monoclinic ordered Sn$_{0.5}$Ge$_{0.5}$Te$_{0.25}$Se$_{0.75}$ [Pm, No. 6] by rev-vdW-DF2 -> electron effective mass 0.20 m₀
HfGeW2O10 [Pmm2] by rVV10 (remark: doubtful: the gap is so narrow that the bands may be inverted) -> electron effective mass 0.29 m₀
Ca2Al7GaO14 [P1] by GGA-PBE -> electron effective mass 0.43 m₀
rhombohedral ordered Al$_{0.5}$In$_{0.5}$GaS$_{3}$ [R3, No. 146] by SCAN -> electron effective mass 0.17 m₀
orthorhombic ordered W$_{0.5}$Mo$_{0.5}$O$_{3}$ [Cmm2, No. 35] by GGA-PBEsol (remark: doubtful) -> electron effective mass 0.42 m₀
LaY3Al4O12 [Im-3m] by GGA-PBEsol -> electron effective mass 0.47 m₀
hexagonal WS$_{2}$ [P6$_{3}$/mmc, No. 194] by DFT-LDA -> electron effective mass 0.48 m₀
cubic ordered Cs$_{0.75}$Rb$_{0.25}$H [Pm-3m, No. 221] by SCAN -> electron effective mass 0.48 m₀
monoclinic ordered MgSn$_{0.5}$Si$_{0.5}$N$_{2}$ [Pc, No. 7] by GGA-PBEsol -> electron effective mass 0.27 m₀
rhombohedral Cd$_{2}$HfSnO$_{6}$ [R3, No. 146] by GGA-PBEsol -> electron effective mass 0.26 m₀
cubic ordered Mg$_{2}$Sn$_{0.5}$Si$_{0.5}$O$_{4}$ [F-43m, No. 216] by r²SCAN -> electron effective mass 0.36 m₀
orthorhombic Ba$_{2}$SrHf$_{3}$O$_{9}$ [Cmmm, No. 65] by rSCAN -> electron effective mass 0.49 m₀
monoclinic Pb$_{6}$S$_{3}$Se$_{2}$Te [C2/m, No. 12] by GGA-PBE (remark: doubtful) -> electron effective mass 0.12 m₀
orthorhombic AlBPN [Pmc2$_{1}$, No. 26] by PBE+D3(BJ) -> electron effective mass 0.54 m₀
ScGaAl6N8 [F-43m] by revPBE -> electron effective mass 0.53 m₀
monoclinic ordered Mg$_{0.2}$Cd$_{0.8}$S$_{0.2}$Te$_{0.8}$ [Cm, No. 8] by DFT-LDA -> electron effective mass 0.08 m₀
monoclinic ordered Mg$_{0.5}$Zn$_{0.5}$Br$_{2}$ [C2/m, No. 12] by PBE+D3(BJ) -> electron effective mass 0.34 m₀
triclinic ordered Sn$_{0.5}$Si$_{0.25}$Ge$_{0.25}$O$_{2}$ [P1, No. 1] by GGA-PBEsol -> electron effective mass 0.57 m₀
InGaSe2 [P3m1], sheet, 4 layers by r²SCAN+D3(BJ) -> electron effective mass 0.16 m₀
rhombohedral ordered Mg$_{0.5}$Zn$_{0.5}$Se [R3m, No. 160] by PBEsol+D3 -> electron effective mass 0.13 m₀
triclinic ordered Hf$_{0.25}$Zr$_{0.25}$Ti$_{0.5}$S$_{2}$ [P1, No. 1] by GGA-PBE (remark: doubtful) -> electron effective mass 2.02 m₀
cubic ordered Mg$_{0.75}$Cd$_{0.25}$S [Pm-3m, No. 221] by GGA-PBE -> electron effective mass 0.19 m₀
tetragonal Ba$_{2}$SrSc$_{2}$S$_{6}$ [I4mm, No. 107] by GGA-PBE -> electron effective mass 0.96 m₀
orthorhombic MgSn$_{3}$O$_{4}$ [Pmm2, No. 25] by PBE+D2 -> electron effective mass 0.41 m₀